First-principles data

Formula	System	Functional	Largest C-Mo-P angle [degrees]
gaseous Mo(CO)3(PH3)⁺	doublet, cation of: tricarbonyl(phosphine)molybdenum	ωB97X-D3(BJ)	177